Calculated properties

Ti3MoAu [Cmcm] by DFT-r2SCAN => E_f -0.26 eV atom⁻¹
BaPtGa₄ intermetallic [Pmma, no. 51] by DFT-r2SCAN => atomic volume 21.7 Å³/atom
C₆H₁₀Cl₄CuN₈ [P2₁/c, no. 14] by r2SCAN+rVV10 => EFG tensor eigenvalue Vzz for Cu -9.28 ×10²¹ V/m², quadrupole asymmetry parameter for copper 0.04, Cu quadrupolar coupling constant CQ (absolute value) 49.4 MHz, max. NQR freq. (Cu) 24.7 MHz
bismuth nickel hafnium oxide (Bi₂NiHfO₆) [P2₁/c, no. 14] by r2SCAN+U => avg. Bader vol. (Bi) 16.9 Å³, avg. Bader vol. (Ni) 9.0 Å³, avg. Bader vol. (Hf) 9.7 Å³, avg. Bader vol. (O) 12.6 Å³
silver manganese fluoride (Ag₂MnF₆) [P4₂/mnm, no. 136] by r2SCAN+U => effective valence band density of states (300 K) 2.1e+21 cm^-3, VB1–VB2 splitting in the spin channel of the VBM 0.00 eV, splitting between the highest spin-up and highest spin-down valence states 0.05 eV
Zr2CSb [R-3m] by DFT-r2SCAN => absorption cross section per particle volume (C_abs/V) for a small sphere immersed in water, 400 to 700 nm 17 μm²/μm³, absorption cross section per particle volume (C_abs/V) for a small sphere immersed in water, 700 to 1350 nm 6.0 μm²/μm³
Sc₃AsP₂ [Pnma, no. 62] by DFT-r2SCAN => (ρλ)_max (worst transport axis) 57.7 ×10⁻¹⁶ Ω m²
Pm₃OSF₅ [Pm, no. 6] by DFT-r2SCAN => E_f -4.05 eV atom⁻¹
lanthanum rhodium iridium silicide (La₂RhIr₃Si₄) [P-4m2, no. 115] by DFT-r2SCAN => real relative permittivity (n² − k²) at 633 nm 5.5, ε2 at 633 nm 15
cesium rubidium potassium fluoride (Cs₃RbK₂F₆) [C2/m, no. 12] by DFT-r2SCAN => nearest-neighbour bond length d(K–F) 2.73 Å, nearest-neighbour bond length d(Rb–F) 2.82 Å, nearest-neighbour bond length d(Cs–F) 2.92 Å
AgSc(SeO₄)₂ [C2/m, no. 12] by DFT-r2SCAN => second-order elastic constant C44 23.7 GPa, second-order elastic constant C55 17.7 GPa, second-order elastic constant C66 25.9 GPa, second-order elastic constant C15 18.5 GPa, second-order elastic constant C25 18.5 GPa, second-order elastic constant C35 13.9 GPa
ScNb₂Ga₂ intermetallic [P4/mbm, no. 127] by DFT-r2SCAN => E_f -0.40 eV atom⁻¹